With HSE06, we obtain for BeK<sub>4</sub>P<sub>2</sub> (#166) a calculated electronic band gap of 1.83 eV.
Calculations on ordered In<sub>0.5</sub>Ga<sub>0.5</sub>F<sub>3</sub> (#148) with r2SCAN+rVV10 yield a crystallographic density D<sub>x</sub> of 4.98 g/cc, an E<sub>compound</sub> − E<sub>competing</sub> phases of -3 meV per atom and an E<sub>coh</sub> of 4.27 eV/atom.
With r²SCAN, we obtain for Ti2BN (Cmcm) a bulk modulus K of 250 GPa.
With r2SCAN+U, we obtain for SnNiLa<sub>2</sub>O<sub>6</sub> (#14) a modulus of rigidity of 69 GPa and an E of 181 GPa.
With r²SCAN, we obtain for a (101) slab of PdRaSi (#62) a surface formation energy of 0.59 J m⁻².
Calculations on SnTi<sub>16</sub>Zn<sub>15</sub>O<sub>48</sub> (#146) with r2SCANh yield a ΔH<sub>f</sub> of -2.66 eV/atom.
Calculations on YBi3O6 (P21/c) with r2SCAN+U yield a ΔH<sub>f</sub> of -1.96 eV/atom.
With PBEsol, we obtain for Ti<sub>2</sub>Hf<sub>3</sub>N<sub>6</sub> (#166) a modulus of rigidity of 111 GPa and an E of 289 GPa.